Q: What does PBEsol give for tetragonal GaCo$_{2}$Nb$_{2}$Sb (space group I-42d)?
A: The hole conductivity effective mass (directional harmonic mean) is 0.503 m0.

Q: What does r2SCAN+rVV10 give for rhombohedral Al$_{4}$C$_{3}$ (space group R-3m) ([0001]–[11-20] shear strain: +3.38%)?
A: The hole conductivity effective mass (directional harmonic mean) is 0.737 m0, the strain energy is 4.694 meV/atom and the τ is 3.930 GPa.

Task: estimate the LDA result for Nb2Re2S7Te (space group Pm).
Answer: hole conductivity effective mass (directional harmonic mean) 1.011 m0

Task: estimate the r2SCAN+SOC result for trigonal NiPt$_{2}$Zr$_{3}$Ge$_{3}$ (space group P3m1) (biaxially strained by -0.5% in the (11-20) plane).
Answer: hole conductivity effective mass (directional harmonic mean) 0.484 m0, strain energy 0.799 meV/atom and average in-plane normal stress (+ tensile, − compressive) -1.383 GPa

Q: What does WC give for MgZnTiO4 (space group Cm)?
A: The hole conductivity effective mass (directional harmonic mean) is 1.091 m0.

Task: estimate the r2SCAN result for C8H7NO2 (space group P21) (remark: doubtful).
Answer: hole conductivity effective mass (directional harmonic mean) 2.240 m0

Q: What does LDA give for orthorhombic Cl$_{3}$F (space group Cmc2$_{1}$)?
A: The hole conductivity effective mass (directional harmonic mean) is 5.564 m0.

Task: estimate the LDA result for tetragonal Bi$_{3}$Mg$_{4}$K (space group P4/mmm).
Answer: hole conductivity effective mass (directional harmonic mean) 0.361 m0

Q: What does rVV10 give for monoclinic C$_{6}$H$_{8}$Cl$_{2}$N$_{2}$Ni (space group P2/c) (remark: doubtful)?
A: The hole conductivity effective mass (directional harmonic mean) is 2.403 m0.

Q: What does r2SCAN+D3(BJ) give for orthorhombic C$_{4}$H$_{12}$CdI$_{2}$N$_{4}$S$_{4}$ (space group Fdd2) (remark: doubtful)?
A: The hole conductivity effective mass (directional harmonic mean) is 4.031 m0.

Q: What does r2SCAN+D3(BJ) give for orthorhombic BiSCl (space group Pnma) (same cell size and shape as BiSBr)?
A: The hole conductivity effective mass (directional harmonic mean) is 0.958 m0.

Q: What does vdW-DF2 give for Na2AlBSe4 (space group I-4)?
A: The hole conductivity effective mass (directional harmonic mean) is 0.526 m0.

Q: What does rVV10 give for C2I4O2Pt2 (space group C2/c) (at 2 GPa)?
A: The hole conductivity effective mass (directional harmonic mean) is 1.565 m0.

Q: What does WC give for cubic AlPtMnTi (space group F-43m) (remark: doubtful: the gap is so narrow that the bands may be inverted)?
A: The hole conductivity effective mass (directional harmonic mean) is 0.299 m0.

Task: estimate the PBEsol+D3 result for C10H7F2N3O (space group P-1) (at 1.5 GPa).
Answer: hole conductivity effective mass (directional harmonic mean) 2.068 m0

Task: estimate the r2SCAN result for 1T-HfS$_{2}$ (space group P-3m1).
Answer: hole conductivity effective mass (directional harmonic mean) 0.776 m0